Crystal & System & Method & Remark & Zn 1s binding energy shift without final-state effects, relative to the Zn average in the defect-free film [eV] & Initial-state zinc 1s core-electron binding energy minus that of the same atom without the defect [eV] \\
\hline
amorphous InGaZnO₄ & Zn atom (bonded to 4 O; 3.60 Å from the defect) at an O vacancy (charge 0; the missing O was bonded to 1 Ga and 2 Zn; nearest metals Zn at 1.8 Å, Zn at 2.4 Å, Ga at 3.5 Å, Zn at 3.6 Å and Zn at 3.6 Å) & r²SCAN & not checked against measurements; a learned potential made the glass; it may ionize in a larger cell; includes a lasting rearrangement of the glass; with the core hole its sign may differ & 0.43 & -0.01 \\